First-principles data

formula & space group & system & method & calculated energy of the lowest unoccupied state relative to the highest occupied state [eV] \\
\hline
Ge & - & Si_Ge center, 1 in 32 & GGA-PBE & 0.000 \\
ordered Cd₀.₅Hg₀.₅Te & P3m1, trigonal & - & GGA-PBEsol & 0.000 \\